DFT results

* O4 Ta1 W1 (Cmmm), (100) facet, 3.5 Å thick: DFT (PBE) electronic density of states near the Fermi level (within about 0.2 eV) 0.634 states/eV per atom
* Hf1 Si2 Zr1 (P2$_{1}$/m), (100) facet, 5.3 Å thick: vdW-DF electronic density of states near the Fermi level (within about 0.2 eV) 0.617 states/eV per atom
* CoNiGeSi (Pmc21), (010) surface, 17.5 Å film: DFT-LDA electronic density of states near the Fermi level (within about 0.2 eV) 0.352 states/eV per atom
* Fe3 Ni2 (C2/m): DFT (PBEsol) electronic density of states near the Fermi level (within about 0.2 eV) 1.093 states/eV per atom, DOS spin polarization near E$_{F}$ -46.15 %, max. atomic spin moment m$_{s}$ 2.507 μ_B [experimental value: Fe0.6Ni0.4 (alloy, Fm-3m): ordered moment 2.44 μB (polycrystal, for Fe, 298 K, disordered, neutron scattering)]
* C1 Si2 (Imm2): BLYP electronic density of states near the Fermi level (within about 0.2 eV) 0.140 states/eV per atom
* Cr1 N1 (P-6m2), (11-20) facet, 6.7 Å thick: r2SCAN+rVV10 electronic density of states near the Fermi level (within about 0.2 eV) 0.889 states/eV per atom
* O4 Ti1 V1 (Cmmm): DFT (PBE) electronic density of states near the Fermi level (within about 0.2 eV) 0.488 states/eV per atom, DOS spin polarization near E$_{F}$ 99.64 %, max. atomic spin moment m$_{s}$ 0.953 μ_B
* S1 Te2 V2 (P-6m2), (11-20) facet, 5.6 Å thick: DFT (PBEsol) electronic density of states near the Fermi level (within about 0.2 eV) 0.620 states/eV per atom, DOS spin polarization near E$_{F}$ -13.15 %, max. atomic spin moment m$_{s}$ 0.493 μ_B
* Co1 Si1 Ti1 (P-62m), (10-10) facet, 10.3 Å thick: DFT (PBEsol) electronic density of states near the Fermi level (within about 0.2 eV) 1.010 states/eV per atom
* MoReS4 (C2/m), sheet, 2 layers: r2SCAN+D3(BJ) electronic density of states near the Fermi level (within about 0.2 eV) 0.479 states/eV per atom
* Ir1 Ru1 (P4/mmm), (110) facet, 7.7 Å thick: DFT-LDA electronic density of states near the Fermi level (within about 0.2 eV) 1.304 states/eV per atom
* Mo1 Se4 Ta1 (Cm): optB88-vdW electronic density of states near the Fermi level (within about 0.2 eV) 0.536 states/eV per atom
* Cu3 Sb1 Se4 (I-42m), (100) facet, 5.7 Å thick: DFT (PBE) electronic density of states near the Fermi level (within about 0.2 eV) 0.532 states/eV per atom
* YScN2, (100) film, about 8 Å thick ({110} on the underlying cubic axes), with In for the outermost Y: DFT (PBE) electronic density of states near the Fermi level (within about 0.2 eV) 0.209 states/eV per atom
* Sb1 Sc1, thin film exposing the (001) face, ca. 12 Å thick, outermost scandium exchanged for gadolinium: DFT (PBE) electronic density of states near the Fermi level (within about 0.2 eV) 0.199 states/eV per atom, DOS spin polarization near E$_{F}$ 4.96 %, max. atomic spin moment m$_{s}$ 6.785 μ_B
* MnNi3, (111) film, about 8 Å thick, with Pd for the outermost Ni: DFT (PBEsol) electronic density of states near the Fermi level (within about 0.2 eV) 1.086 states/eV per atom, DOS spin polarization near E$_{F}$ -16.28 %, max. atomic spin moment m$_{s}$ 3.378 μ_B
* Au1 Ni1 Sn8 (C222), (010) facet, 22.8 Å thick: DFT-LDA (remark: doubtful) electronic density of states near the Fermi level (within about 0.2 eV) 0.448 states/eV per atom
* Al4 Au1 Cu1 (I422): DFT (PBEsol) electronic density of states near the Fermi level (within about 0.2 eV) 0.361 states/eV per atom
* pyrite-type CuSe$_{2}$, (001) facet, 9.1 Å thick: DFT (PBE) electronic density of states near the Fermi level (within about 0.2 eV) 0.673 states/eV per atom
* Ir1 Si2 Ti1 (P2$_{1}$/m), (010) facet, 4.0 Å thick: DFT (PBE) electronic density of states near the Fermi level (within about 0.2 eV) 0.548 states/eV per atom
* Ge2 Ni1 Pt1 (Pmc2$_{1}$), (010) facet, 17.8 Å thick: DFT-LDA electronic density of states near the Fermi level (within about 0.2 eV) 0.426 states/eV per atom
* Hf1 Si1 Ti1 (Cmcm), (001) facet, 4.3 Å thick: DFT (PBE) electronic density of states near the Fermi level (within about 0.2 eV) 0.772 states/eV per atom
* Ti2SeS (Imm2), (100) surface, 8.4 Å film: DFT (PBE) electronic density of states near the Fermi level (within about 0.2 eV) 0.822 states/eV per atom
* C3 Ta2 V1 (Immm), (001) facet, 9.2 Å thick: DFT (PBE) electronic density of states near the Fermi level (within about 0.2 eV) 0.544 states/eV per atom
* Al1 C1 In1 O1 (P3m1), (11-20) facet, 8.5 Å thick: DFT (PBEsol) electronic density of states near the Fermi level (within about 0.2 eV) 0.154 states/eV per atom
* W2Mo3 (C2/m), (100) surface, 6.4 Å film: DFT (PBEsol) electronic density of states near the Fermi level (within about 0.2 eV) 1.044 states/eV per atom
* Ag1 Cd1 In1 (Fmmm), (110) facet, 4.7 Å thick: AM05 (remark: doubtful) electronic density of states near the Fermi level (within about 0.2 eV) 0.311 states/eV per atom
* C2 Nb1 Ta1 (P-6m2), (11-20) facet, 3.7 Å thick: DFT (PBE) electronic density of states near the Fermi level (within about 0.2 eV) 0.292 states/eV per atom
* N2 Ti1 Zr1 (P4/mmm), (110) facet, 4.4 Å thick: DFT (PBEsol) electronic density of states near the Fermi level (within about 0.2 eV) 0.446 states/eV per atom
* VO$_{2}$(R): DFT (PBEsol) electronic density of states near the Fermi level (within about 0.2 eV) 0.502 states/eV per atom, DOS spin polarization near E$_{F}$ 82.85 %, max. atomic spin moment m$_{s}$ 1.014 μ_B
* As1 Li1 Si1 Zr1 (P4/nmm): DFT-LDA electronic density of states near the Fermi level (within about 0.2 eV) 0.196 states/eV per atom
* D023-ZrGa$_{3}$: r2SCAN meta-GGA electronic density of states near the Fermi level (within about 0.2 eV) 0.235 states/eV per atom